Computed values

According to r2SCAN+rVV10, B2H6 on amorphous SiO2 with 4.1 OH/nm² (adsorbed as the whole molecule, 0.69 per square nanometre) (remark: this method missed its lab check; one small patch, and a learned potential made the glass; the surface is metastable, as it has a lower form) has an adsorption energy E_ads (negative = exothermic) of -0.39 eV.